| crystal | symmetry | system | measured | functional | result |
|---|---|---|---|---|---|
| Cs₂CuTaSe₄ | Pmmn, orthorhombic | - | - | r2SCAN+rVV10 | elongation of the equilibrium shape 2.49; flatness of the equilibrium shape 1.26; share of the equilibrium shape on its main form of face 63 %; mean surface energy of the equilibrium shape 0.26 J/m²; formation energy of a 5 nm particle -1.076 eV per atom; sphericity of the equilibrium shape 0.80 |
| Ru₃Ga | C2/m, monoclinic | - | - | DFT (LDA) | magnetic moment 0.00 μB/atom |
| KNdW2O8 | I-4 | - | - | DFT-r2SCAN | bulk modulus 79 GPa |
| BiCdSbO₆ | P312, trigonal | - | - | r2SCAN+rVV10 | magnetic moment 0.00 μB/atom |
| Li6UZr2N6 | P-31m | - | - | DFT-r2SCAN | shear modulus 94 GPa; Young's modulus 228 GPa |
| Hf₃Nb₄N₈(101̄1) | P6₃/mmc, hexagonal | - | - | DFT-r2SCAN | surface energy 2.44 J/m2 |
| Ta₃Au₂C₂ | P3̄m1, trigonal | - | - | DFT-r2SCAN | formation energy -0.47 eV/atom |
| BiPtTe | Pca2₁, orthorhombic | - | BiPtTe (pyrite type): band gap 0 eV (a metal, no gap) | DFT-r2SCAN | calculated band gap 0.00 eV |
| ThPt₁₂ | R3̄m, rhombohedral | - | - | DFT-r2SCAN | density 18.86 g/cm³; energy above competing phases 14 meV/atom; cohesive energy 6.09 eV/atom; states at Fermi level 0.91 per eV per atom |
| Cu₂MgSn₃S₈(0001) | R3̄m, rhombohedral | slab: large | - | the study of adsorption in HSE06 (starting from r2SCAN+rVV10's structures) | adsorption energy of CO by HSE06 -0.54 eV |
| Ba3SrC6 | Pm | (010) surface | - | r2SCAN+rVV10 | surface energy 0.78 J/m2 |
| PmAlO₃ | I4/mcm, tetragonal | - | - | DFT-r2SCAN | density 7.00 g/cm³; energy above competing phases 5 meV/atom |